DFT results

compound & system & theory & remark & result \\
\hline
a 2-atom Re cluster on monolayer WS2 & lowest form found, unreacted with the surface & r2SCAN+rVV10 & this method missed its lab check; the intact adatom is only metastable; rests on an intact structure that is metastable against reacting with the surface & binding energy per atom relative to isolated adatoms (positive = bound) 1.67 eV; energy to remove one atom from the cluster as an isolated adatom 3.35 eV \\
4-atom palladium cluster on an unsupported MoS$_2$ monolayer with one out of 16 upper-layer S atoms missing & lowest form found, unreacted with the surface & HSE06+D3(BJ)//r2SCAN+rVV10 & the same calculation in r2SCAN+rVV10 missed its lab check; each separated part has a vacancy of its own; the flat form isn't level & binding energy per atom relative to isolated adatoms (positive = bound) -1.34 eV; reaction energy for dissociation into adsorbed fragments of 2 and 2 atoms -1.43 eV \\
Mn_2 on OH-covered monoclinic HfO$_2$($\bar{1}$11) (terminal OH: 2.3 nm⁻², bridging OH: 2.3 nm⁻²) & lowest form found, unreacted with the surface & rev-vdW-DF2 & the same calculation in r2SCAN+rVV10 missed its lab check; may include a change of the surface itself; a cluster changed between flat and heaped in this method; its magnetic state differs between methods & binding energy per atom relative to isolated adatoms (positive = bound) 0.55 eV; energy to remove one atom from the cluster as an isolated adatom 1.11 eV; E$_{bind}$ per atom, free-atom reference (positive = stable) 1.64 eV \\
Mg_5 on Si(111) terminated with 1 ML CH$_3$, counted as one CH$_3$ per top Si atom & lowest form found, unreacted with the surface & rev-vdW-DF2 & the same calculation in r2SCAN+rVV10 missed its lab check; a larger cell may hold a lower, longer shape & binding energy per atom relative to isolated adatoms (positive = bound) 0.24 eV; energy to remove one atom from the cluster as an isolated adatom 0.27 eV; E/atom above the bulk metal 1.01 eV; E$_{bind}$ per atom, free-atom reference (positive = stable) 0.36 eV; reaction energy for dissociation into adsorbed fragments of 3 and 2 atoms 0.76 eV \\